With PBEsol, we obtain for Mn2FeIn (P4/mmm) a K_0 of 112 GPa. With PET-OMAD-S+D3(BJ) (machine-learned potential), we obtain for aluminum monoxycarbide (Al2CO) (R-3m) a K_0 of 200 GPa. With PET-OMat-S (machine-learned potential), we obtain for W6NbTa (P4/mmm) a K_0 of 266 GPa. With PBEsol, we obtain for Pb3CdSe2STe (Cm) a K_0 of 29 GPa. With PET-OMat-S (machine-learned potential), we obtain for Zn2HgCdTe4 (I-4) a K_0 of 38 GPa. Calculations on Cr7Mo (I4/mmm) with PBEsol yield a K_0 of 278 GPa. Calculations on SnBaTe2 (R-3m) with PET-OMat-S (machine-learned potential) yield a K_0 of 33 GPa. With PBEsol, we obtain for ScHf2Ir3 (P4/mmm) a K_0 of 201 GPa. Calculations on TiHf3S8 (C2/m) with PET-OMAD-S (machine-learned potential) yield a K_0 of 69 GPa. With PBEsol, we obtain for Co4Sb3AsS4 (P1) a K_0 of 141 GPa. With rev-vdW-DF2, we obtain for Rh2ZrSc (Fm-3m) a K_0 of 161 GPa. With PBEsol, we obtain for RuHfN (P4/nmm) a K_0 of 280 GPa. With PET-OMat-S (machine-learned potential), we obtain for Zr3Sc (P-6m2) a K_0 of 79 GPa. Calculations on Ga4AlP4Sb (R3m) with PBEsol yield a K_0 of 75 GPa. With PBEsol, we obtain for YLaAg2Se4 (P2/m) a K_0 of 65 GPa. Calculations on ZnCd2Mg2Se5 (Imm2) with HSE06 yield a K_0 of 51 GPa. Calculations on BiTl2Ag3O6 (C2/m) with HSE06 yield a K_0 of 103 GPa. With PBEsol, we obtain for SrAl2P2 (P63/mmc) a K_0 of 68 GPa. Calculations on Cd4SeS2Te (Cm) with PET-OMat-S (machine-learned potential) yield a K_0 of 44 GPa. Calculations on CoFeMn2As8 (C2/m) with MACE-MPA-0 (machine-learned potential) yield a K_0 of 111 GPa. With r²SCAN, we obtain for Ge2N2O (Cmc2_1) a K_0 of 85 GPa. Calculations on BaSbBiO6 (P312) with PBEsol yield a K_0 of 83 GPa. Calculations on AgInSTe (Cc) with PBEsol yield a K_0 of 52 GPa. With PBEsol, we obtain for Sn3InRh2 (Fmm2) a K_0 of 125 GPa. With PET-MAD-S 1.6 (machine-learned potential), we obtain for aluminium vanadate (AlVO4) (F-43m) a K_0 of 97 GPa. Calculations on Os3V2 (I4/mmm) with PBEsol yield a K_0 of 306 GPa. Calculations on CdAu4Ni (P4/mmm) with PBEsol yield a K_0 of 157 GPa. Calculations on NiCaC (P4_2/mmc) with SOGGA yield a K_0 of 103 GPa. Calculations on Zn2Sn2AsBi3 (C2) with SevenNet-l3i5 (machine-learned potential) yield a K_0 of 38 GPa. Calculations on TiSc4O8 (C2/m) with rigid-ion Morse (force field) (remark: doubtful: it relaxed to a cell whose proportions differ from the given one's by over 8%) yield a K_0 of 131 GPa. Calculations on BaCaZn2Si2 (P-3m1) with PBEsol yield a K_0 of 53 GPa. Calculations on Sn3Cd7 (C2/m) with r²SCAN yield a K_0 of 53 GPa.